Simulation summary

Calculations on one N2 molecule on free-standing graphene with a six-atom hole (one ring) whose 6 rim atoms are replaced by O (at the transition state for passing through) with r2SCAN+rVV10 yield a harmonic wavenumber ν̃ of the highest-frequency guest mode (rigid membrane) of 2477 cm⁻¹, a guest harmonic frequency ω (mode 2 in descending order, sheet held rigid) of 171 cm⁻¹, a 3rd highest harmonic wavenumber of the guest with the sheet frozen of 171 cm⁻¹, a guest harmonic frequency ω (4th highest mode, fixed sheet) of 168 cm⁻¹ and a guest harmonic frequency ω (5th highest mode, fixed sheet) of 164 cm⁻¹.